At the DFT-PBEsol level, GaGe₂Sb (space group I4̄2d, no. 122) shows an elastic stiffness coefficient c33 of 89.64 GPa, an elastic stiffness coefficient c44 of 42.46 GPa, a Hill-averaged Poisson ratio of 0.246, a Vickers hardness (empirical model) of 5.156 GPa, an aggregate compressional wave velocity V_P of 4.331 km/s and a transverse sound velocity v_t of the polycrystalline aggregate of 2.514 km/s. At the r2SCAN+D3(BJ) level, a neutral In-site vacancy (site 2 of 5) in In₅Ga₂P₄As₃ (space group Cm, no. 8) (supercell size: 42 atoms, reference: pure elements) (remark: doubtful) shows a ΔE_f of 4.03 eV. According to WC, In2Ga3Al2P7 (space group R3m) has a computed largest spacing between adjacent energy levels near the Fermi level of 1.059 eV and a computed energy gap between occupied and unoccupied states of 1.059 eV. At the GAM level, the (11-20) surface of CdSnO3 (space group R3c) (5.5 Å film) shows a computed electronic band gap of 1.01 eV. As measured, bulk CdSnO3 (perovskite) has a band gap of 3.0 eV.